{"compound": "B2 CoAl", "system": "neutral Al antisite on the Co site, supercell of 32 atoms", "method": "DFT-PBE", "remark": "doubtful", "net spin moment of the cell [μB]": 0.891}